Pb₆S₅Se₄TeZn₄ [Pm], on the lattice of Pb6Sn4Se4TeS5 by PBEsol => directional harmonic mean hole mass ⟨1/mh*⟩⁻¹ 0.635 m_e
K₄N₈Nb₃Ta [P4̄] by PBEsol => directional harmonic mean hole mass ⟨1/mh*⟩⁻¹ 0.962 m_e, median photon energy of the optical transitions 4.664 eV
Ba₃O₆W [Fm3̄m] by r2SCAN (remark: doubtful) => directional harmonic mean hole mass ⟨1/mh*⟩⁻¹ 2.564 m_e
BaO₁₂Sc₂Se₄ [P1̄] by mBEEF => directional harmonic mean hole mass ⟨1/mh*⟩⁻¹ 1.897 m_e